DFT results

monoclinic CuFe₄NiPt₃ in Cm by PET-OMat-S (machine-learned potential) -> cell volume per atom 13.2 Å3/atom
orthorhombic Ba₂MnTe₃ in Pnma, substitutional S on the Te site (STe) (site 3 of 3), 1/24 substitution by PBEsol (remark: not the ground state) -> total magnetization of the cell 40 μ_B, maximum spin magnetic moment on a single atom 4.214 μ_B
orthorhombic Bi₂GeRh₃(100) slab in Cmc2₁, slab thickness = 17.4 Å by rev-vdW-DF2 -> work function Φ 4.37 eV
cubic AuSnZr₆ in Pm-3, substitutional Ga on the Sn site (GaSn), 1/4 substitution by AM05 -> near-Fermi-level density of states (DOS, window half-width ≈ 0.4 eV) 0.882 states/eV per atom
rhombohedral Mn₆Nb₇ in R-3m by PET-OMat-S (machine-learned potential) -> cell volume per atom 15.0 Å3/atom
hP16-WB3 in P63/mmc, neutral W vacancy (site 2 of 2), 48-atom cell, B-rich by r2SCAN -> formation energy 3.69 eV
cubic MnMo₂Ti in F-43m, substitutional Fe on the Mn site (FeMn), 1/8 substitution by PBEsol -> near-Fermi-level density of states (DOS, window half-width ≈ 0.4 eV) 0.685 states/eV per atom
orthorhombic CdHg₄STe₄(100) slab in Imm2, slab thickness = 4.5 Å by r2SCAN -> calculated minimum vertical band gap 1.701 eV
trigonal Ba₃Ge₂NiO₈ in P-3m1, substitutional N on the O site (NO) (5-fold site), 1/16 substitution by HSE06 (remark: doubtful) -> calculated widest band gap in the vicinity of the Fermi level 1.657 eV
cubic CuLaNiY(110) slab in F-43m, slab thickness = 7.3 Å by HSE06 -> near-Fermi-level density of states (DOS, window half-width ≈ 0.2 eV) 0.644 states/eV per atom
B-O₅Ta₂ in C2/c, substitutional Ga on the Ta site (GaTa), doped with 25% gallium by LDA -> total magnetization of the cell 2 μ_B, maximum spin magnetic moment on a single atom 0.668 μ_B
monoclinic C₃GeSi₃Sn in Pm, neutral Sn on the Ge site (SnGe), 32-atom cell, chemical potentials of the pure elements by MS2 (remark: doubtful: it includes the strain energy of another functional's geometry) -> formation energy 1.99 eV
trigonal HfN₆NbZr₄ in P3m1, substitutional Se on the N site (SeN) (site 6 of 6), 1/18 substitution by PBEsol -> energy of substitution 3.56 eV
tetragonal RuSb₂Y(100) slab in P4/nmm, slab thickness = 13.0 Å by SOGGA -> work function Φ 3.97 eV
rhombohedral AlGa₃Mg₂O₈ in R-3m by LDA (remark: doubtful: it includes the strain energy of another functional's geometry) -> E_mix (ref. MgAl₂O₄ and MgGa₂O₄, both Fd-3m) 5.397 meV atom⁻¹
trigonal Al₃AuCuNiZr₃ in P3, neutral B at an interstitial site (Bᵢ), 27-atom cell, chemical potentials of the pure elements by r2SCAN -> formation energy 0.63 eV
monoclinic GeS₂Sc₅Se₃ in Cm by PBEsol -> bulk modulus B 77 GPa
TiTaAlN in P-6m2 by PBEsol -> near-Fermi-level density of states (DOS, window half-width ≈ 0.4 eV) 0.431 states/eV per atom
SrAgCu in P-6m2, (11-20) surface, 6.7 Å film by PET-OMAD-S (machine-learned potential) -> E_surf 0.80 J/m^2
Mn3CoNi4Al8 in I4/mmm by PBEsol -> bulk modulus B 161 GPa
monoclinic Al₄As₄GaN in Cm, substitutional Se on the As site (SeAs) (site 1 of 4), 1/20 substitution by LDA (remark: doubtful: it includes the strain energy of another functional's geometry) -> energy of substitution -0.20 eV
tetragonal Fe₄Ge(110) slab in I4/m, slab thickness = 13.1 Å by PBEsol+DMFT -> highest long-lived on-site d-electron moment in the paramagnetic (PM) phase 2.368 μ_B, largest instantaneous d-electron local moment 2.645 μ_B
trigonal Cd₂SSe(11-20) slab in P3m1, slab thickness = 6.3 Å by PBEsol -> electron affinity 4.08 eV
tetragonal Ag₂MgSe₄Ti(100) slab in I-4, slab thickness = 14.8 Å by HISS -> calculated energy band gap 1.97 eV
rhombohedral BiBr₆InTl₂ in R3 by r2SCAN -> lattice parameter a 8.124 Å, lattice constant c 20.63 Å
orthorhombic AlNV₃ in Cmcm by r2SCAN -> cell volume per atom 11.9 Å3/atom
trigonal H₆Mg₂Sr in P-31m, substitutional Au on the Mg site (AuMg), 1/6 substitution by SevenNet-0 (machine-learned potential) -> energy of substitution 0.36 eV
monoclinic HgMgSTe₃Zn₂ in Pm by SOGGA -> cell volume per atom 28.0 Å3/atom
LiMnF4 in P21/c, (010) surface, 4.6 Å film by PBEsol -> calculated energy band gap 2.07 eV
tetragonal MoNb₆Ru(100) slab in I4/mmm, slab thickness = 4.5 Å by r2SCAN -> near-Fermi-level density of states (DOS, window half-width ≈ 0.2 eV) 1.135 states/eV per atom
orthorhombic Cl₅CsNiRb in Imm2 by r2SCAN -> mean bond length at the Rb site for 10-fold coordination 3.529 Å
orthorhombic Fe₅GeNi₆ in Immm by PBEsol -> frequency of the lowest Γ-point optical mode (negative values denote imaginary frequencies) 125.9 cm-1